DFT-r2SCAN gives the 12 non-hydroxyl O atoms (those within 4 Å of the defect) at interstitial H (charge -1; as a hydroxyl; nearest metals Ga at 2.4 Å, Zn at 2.6 Å, In at 2.8 Å, Zn at 3.3 Å and Zn at 3.4 Å) in amorphous InGaZnO4 of low density (4.75 g/cm³) (remark: not checked against measurements; a learned potential made the glass; metals trap two of the electrons, and in HSE06 such forms are almost never as stable as charge +1; includes a lasting rearrangement of the glass; without the cell's charged background, about 0.2 eV higher per unit of positive charge) a site-averaged initial-state O 1s CLBE shift relative to the same sites without the defect of -0.21 eV.